Compound  Space group  Case  Method  Result
Li₂AlO₂F  P3̄m1  -  PET-OMAD-S (machine-learned potential)  lowest zone-centre optic mode frequency (negative when imaginary) 145.8 cm^-1; average lattice thermal conductivity at room temperature 12.57 W/(m K); κ_L (⊥ c, 300 K) 16.02 W/(m K); κ_L along the c axis at room temperature 5.652 W/(m K); lattice thermal conductivity (κ_xx + κ_yy + κ_zz)/3 at room temperature with one isotope per element 12.72 W/(m K)
ordered Mg₀.₂Zn₀.₈Se₀.₄Te₀.₆  R3m  +2% uniaxial strain along [1-100]  DFT (PBEsol)  lowest zone-centre optic mode frequency (negative when imaginary) 25.89 cm^-1
Ba₂LiAuAs₂  P6̄m2  +2% biaxial strain in the (10-10) plane, other dimensions held  PET-OMat-S (machine-learned potential)  lowest zone-centre optic mode frequency (negative when imaginary) 54.85 cm^-1
δ-Al₃Ni₂  -  -2% uniaxial strain along [11-20]  DFT (PBEsol)  lowest zone-centre optic mode frequency (negative when imaginary) 202.2 cm^-1